1. BC<sub>2</sub>GaK<sub>2</sub> [C2/m]: r2SCAN average distance from B to its 3 nearest neighbors 1.690 Å, average distance from Ga to its 3 nearest neighbors 1.969 Å